First-principles data

Q: What does r2SCAN give for NaTlTiO₃ in #15?
A: The principal component of the electric field gradient at the titanium site is -1.91 ×10²¹ V/m², the ηQ(Ti) is 0.88, the unsigned quadrupole coupling constant (QCC) of Ti is 11.4 MHz and the max. NQR freq. (Ti) is 2.23 MHz.

Q: What does r2SCAN+rVV10 give for Ba₂RhIr in #160?
A: The avg. Bader charge (Ba) is 0.89 e, the avg. Bader charge (Rh) is -0.71 e and the avg. Bader charge (Ir) is -1.07 e.

Task: estimate the r2SCAN result for Pd₈Bi₂As in #12.
Answer: product of resistivity and electron mean free path along the least favourable axis 24.9 ×10⁻¹⁶ Ω m²

Q: What does r2SCAN give for L21 GdAg₂In?
A: The shear modulus is 26.2 GPa, the tensile modulus is 71.0 GPa, the transverse contraction ratio is 0.36, the ρ is 9.47 g/cc, the modulus of hydrostatic compression is 82.8 GPa and the universal anisotropic index is 1.6.

Q: What does r2SCAN+rVV10 give for Cs2CeHoSe4 in P-3m1?
A: The effective density of states in the valence band at room temperature is 1.1e+21 cm^-3, the ΔE to next VB (same spin) is 1.59 eV and the absolute VBM↑–VBM↓ separation is 1.53 eV.

Q: What does r2SCAN give for ScZr₂Cu₄Si₄ in #71?
A: The mean Bader basin volume V_Bader of Sc is 11.3 Å^3, the mean Bader basin volume V_Bader of Zr is 13.8 Å^3, the mean Bader basin volume V_Bader of Cu is 13.4 Å^3 and the mean Bader basin volume V_Bader of Si is 17.9 Å^3.

Q: What does r2SCAN give for Mg2Zr3Rh3 in P63/mcm?
A: The principal component of the electric field gradient at the magnesium site is 0.57 ×10²¹ V/m², the ηQ(Mg) is 0.00, the unsigned quadrupole coupling constant (QCC) of Mg is 2.74 MHz, the max. NQR freq. (Mg) is 0.822 MHz, the principal component of the electric field gradient at the zirconium site is 4.51 ×10²¹ V/m² and the ηQ(Zr) is 0.04.

Q: What does r2SCAN give for Ti₂VAu in #123?
A: The largest sphere-integrated spin magnetic moment is 1.53 μB.